Computed values

SrAg2Si2 (I4/mmm), (100) surface, 4.4 Å film; vdW-DF-C09; work function φ: 3.4 eV
(001)-oriented Al4 Co1 surface (I4/m, No. 87), film thickness 3.8 Å; LDA; work function φ: 4.1 eV